Q: What does r²SCAN give for the (001) surface of B3 Cr5 [I4/mcm] (B termination above 2 Cr)?
A: The electron work function is 5.38 eV.
Experiment gives B3 Cr5 (I4/mcm) a work function of 2.72 eV (extrapolated to 0 K from linear high-temperature dependence).

Task: estimate the r²SCAN result for the (010) surface of Ba2 Cu2 F12 Fe1 [P1̄] (half a plane of F termination above half a plane of F, half a plane of Fe, half a plane of F, half a plane of F and F).
Answer: electron work function 7.13 eV

Q: What does r²SCAN give for the (001) surface of Ni3 Pt1 [P4/mmm] (Pt termination above Ni)?
A: The electron work function is 5.55 eV.

Task: estimate the r²SCAN result for the (201) surface of La6 O5 Se9 Ti3 [C2/m] (O termination above La, half a plane of Se and La).
Answer: electron work function 2.76 eV

Q: What does r²SCAN give for the (110) surface of Ta5Ge3 [I4/mcm] (ending in 2 Ge over 2 Ta)?
A: The electron work function is 4.87 eV.

Task: estimate the r²SCAN result for the (101) surface of Rh1 V1 [P4/mmm] (Rh1 V1 termination above Rh1 V1).
Answer: electron work function 4.74 eV

Q: What does r²SCAN give for the (100) surface of ordered Fe₃Sn₀.₅Si₀.₅ [P4/mmm] (Fe₃Si termination above Fe₃Sn)?
A: The electron work function is 4.55 eV.

Task: estimate the r²SCAN result for the (0001) surface of ordered ScPt₂Ga₀.₅Al₀.₅ [P3̄m1] (Sc termination above Pt and Al).
Answer: electron work function 2.39 eV

Q: What does r²SCAN give for the (201) surface of Ga2 Mg1 Sc2 [P4/mbm] (Ga termination above Sc)?
A: The electron work function is 4.03 eV.

Task: estimate the r²SCAN result for the (111) surface of Heusler ScPd₂Al (Sc termination above Pd).
Answer: electron work function 2.68 eV

Q: What does r²SCAN give for the (20-1) surface of brezinaite (Cr3S4) [C2/m] (ending in S over Cr)?
A: The electron work function is 4.73 eV.

Task: estimate the r²SCAN result for the (0001) surface of LaAuGe [P63mc] (ending in half a plane of La over Ge).
Answer: electron work function 1.73 eV

Q: What does r²SCAN give for the (110) surface of MnIr4 [I4/m] (ending in Ir over Ir and Ir)?
A: The electron work function is 4.87 eV.

Q: What does r²SCAN give for the (110) surface of AuCu3-type ThIn₃ (half a plane of In termination above ThIn)?
A: The electron work function is 3.85 eV.

Task: estimate the r²SCAN result for the (100) surface of Cu1 Ni3 [P4/mmm] (half a plane of Ni termination above NiCu).
Answer: electron work function 4.43 eV

Task: estimate the r²SCAN+rVV10 result for the (101) surface of Ba10Bi4O3 [I4/mmm] (ending in half a plane of BaO over Ba, BaO and Ba).
Answer: electron work function 2.48 eV